First-principles data

Q: What does PBEsol give for neutral Pt on the Te site (Pt_Te) in PtTe [R-3m] (in the platinum-rich limit, using a cell of 28 atoms) (remark: doubtful)?
A: The E_f is 1.58 eV.